Computed values

| Formula | Symmetry | Case | Method | Remark | Result |
|---|---|---|---|---|---|
| monoclinic hafnium oxide | - | H_i, defect charge +1, conc. 1E20 cm-3, w/o free-carrier scattering, directional avg. | r²SCAN + T-matrix and Boltzmann transport | this method missed its lab check on dopants that give free carriers; the defect's scattering is probably a little low; the host's anharmonic force constants fit less well than usual | 300 K lattice thermal conductivity with phonon MFPs boundary-limited to 20 nm 5.18 W/(m K); 300 K lattice thermal conductivity with phonon MFPs boundary-limited to 100 nm 8.06 W/(m K); 300 K lattice thermal conductivity with phonon MFPs boundary-limited to 1000 nm 11.2 W/(m K) |
| the reaction CH2NH2* → CH2NH* + H* on Mo(321) | - | - | non-spin-polarized r²SCAN+rVV10//rev-vdW-DF2 in VASP | the same calculation in rev-vdW-DF2 missed its lab check; these minima needn't be the lowest | forward activation energy from the local minimum immediately preceding the transition state 1.007 eV; barrier of the reverse reaction from the nearest minimum on the product side of the transition state 0.814 eV |
| the aqueous cleavage of the Si-Si bond of SiH3-SiH3 (a cluster model of silicon) by HCl | - | 3 further explicit waters, etchant at 1 mol/L, its parts already together, direct path with no adduct | DLPNO-CCSD(T)/CBS//B3LYP-D4 plus ωB97M-V/SMD solvation | this method missed its lab check | ΔG‡(25 °C, largest rise from reactants or any earlier minimum) 137.7 kJ/mol; log10(k_Eyring/s⁻¹) per bond at 25 °C with 1 mol/L pre-associated etchant -11.3 |
| Al(C2H5)3F(a) → Al(C2H5)2F(a) + C2H5(a), RhAl(110), Al/Rh termination | - | - | harmonic transition-state theory on optB88-vdW//rev-vdW-DF2 | the same calculation in rev-vdW-DF2 missed its lab check on barriers | log10 of the reverse rate coefficient in s⁻¹ per surface site at 300 °C, for unit coverages of the reacting species 6.5 |
| bimolecular gas-phase abstraction step CH3 + GeH4 → CH4 + GeH3 | - | - | PBE0-D3(BJ)//ωB97X-D3(BJ) | - | ΔH of reaction at 298 K -81.7 kJ/mol |
| α-Al2O3 | R-3c | P on Al's site, charge -1, spin 1/2, about C3 symmetry, nucleus: Al with 6 O at 1.79 to 2.06 Å, 2.96 Å from the atom with the most spin, mean of 3 alike | PBEsol on HSE06 geometries | the isotropic part lacks core polarization | isotropic hyperfine parameter a for ²⁷Al 4.69 MHz; ²⁷Al dipolar hyperfine coupling b (A_∥ = a_iso + 2b) 0.67 MHz |
| Li + O system (two neutral atoms in free space) | - | ΔE = E_pair − ΣE_atom, lowest electronic state identified | scalar-relativistic MP2 | not checked against measurements | potential energy of interaction with the atoms 1.2 Å apart -1.227 eV; potential energy of interaction with the atoms 1.3 Å apart -2.381 eV |
| adsorbed Rh(CO) on Rh(111) with preadsorbed AlCl at 9.9 per nm² | - | periodic surface cell of 1.01 square nanometres | rev-vdW-DF2 | this method missed its lab check on clean surfaces; the surface itself rearranges; the layer rearranges into a higher form than its reference, and a lower one may exist | formation energy referenced to solid Rh and gas-phase CH4, H2O and H2 2.27 eV; weakening of adsorption relative to the clean surface (positive if weaker) 0.22 eV |
| Si(111):H with one H on every top-layer Si atom, plus 5.2 adsorbed H per nm² | - | removal of one surface atom as SiH4(g), in-plane supercell area: 1.15 nm2 | rev-vdW-DF2//r²SCAN+rVV10 | not checked against measurements; a rebuilt layer, which a real surface needn't reach; an upper bound | ΔE_removal at the most favorable site found, with any ligands drawn from the surface 2.45 eV |
| clean (001) surface of C54-TiSi2 | - | reaction HfCp2Me2 → C12H15Hf* + H* (by C-H scission; HfCp2Me2 = bis(cyclopentadienyl)dimethylhafnium), 1.57 nm² periodic slab model | r²SCAN+rVV10 | this method missed its lab check on barriers; a lower, reacted state exists; the slab has a lower form | ΔE‡ (from the adsorbed state) 0.64 eV |
| Σ3 [1-10] tilt ATGB in fcc Ir with (771) and (113) terminating planes | - | - | DFT (PBEsol) | not checked against measurements | work of separation per unit area 5.52 J m⁻² |
| gaseous Cu(SiH3) | - | - | ωB97X-D3(BJ) | - | dipole moment μ 3.42 D |
| reaction AlH(Me-amd)* → Al(Me-amd)* + H* on Al-terminated θ-CuAl2(001) | - | Me-amd: N,N'-dimethylacetamidinate | harmonic transition-state theory on r²SCAN+rVV10//rev-vdW-DF2 | the same calculation in rev-vdW-DF2 missed its lab check on barriers | log₁₀ of the forward rate constant k_f (s⁻¹) at 200 °C 6.6; log₁₀ of the forward rate constant k_f (s⁻¹) at 300 °C 8.0; log₁₀ of the forward rate constant k_f (s⁻¹) at 400 °C 9.0; log10 of the reverse rate coefficient in s⁻¹ per surface site at 300 °C, for unit coverages of the reacting species 10.4 |
| RuAl | Pm-3m | interstitial F, under 1 bar each of HF and H2, if no compound forms | r2SCAN meta-GGA | not checked against measurements | base-10 logarithm of the solid solubility of fluorine at 100 °C in atoms per matrix atom -53.2; base-10 logarithm of the solid solubility of fluorine at 400 °C in atoms per matrix atom -31.2; base-10 logarithm of the solid solubility of fluorine at 800 °C in atoms per matrix atom -20.9 |
| Zn(acac) adsorbed on Ru(0001) | - | acac: acetylacetonate | RPBE//rev-vdW-DF2 | the same calculation in rev-vdW-DF2 missed its lab check | formation energy referenced to solid Zn and gas-phase CH4, H2O and H2 6.28 eV |
| CH3CH2NHCH3 on Ni(111) | - | - | rev-vdW-DF2 | this method missed its lab check on binding energies | Gibbs adsorption energy within the harmonic approximation at 200 °C and 10 Pa 0.12 eV; Gibbs adsorption energy within the harmonic approximation at 300 °C and 10 Pa 0.39 eV; Gibbs adsorption energy within the harmonic approximation at 400 °C and 10 Pa 0.65 eV |